Calculations on the (10-11) surface of ReAu5Bi3Sb3As6 (P-3) with the study of adsorption in HSE06+D4 (starting from r2SCAN's structures) (remark: on one of two sides that nearly tie) yield an adsorption energy E_ads of HCOO calculated using HSE06 with the D4 dispersion correction of -1.21 eV and an E_ads(COOH) − E_ads(HCOO) (HSE06+D4) of 0.44 eV.
With the study of adsorption in HSE06+D4 (starting from r2SCAN's structures), we obtain for the triclinic BiCuS (001) surface (No. 1) an adsorption energy E_ads of HCOO calculated using HSE06 with the D4 dispersion correction of -0.86 eV.